formula	space group	method	electron mass (along b) [m_e]
monoclinic Rb2CeAg2Se4	No. 12	r²SCAN+rVV10	8.9